DFT results

CaAu₄Al₈ intermetallic (I4/mmm, tetragonal) by MACE-MPA-0 (machine-learned potential) -> volume 17.8 Å³/atom
MnGeS₄ (C2/m, monoclinic), free-standing 2D crystal, 1 monolayer by PBEsol+DMFT -> computed band gap 0.00 eV
16H polytype of CdI2 (P63mc), sheet, 1 layer by LDA -> cleavage energy 0.12 J/m2
orthorhombic barium digermanide, Sr_Ba center (9-fold site), 1 in every 16 substituted by PBEsol -> substitution energy 0.12 eV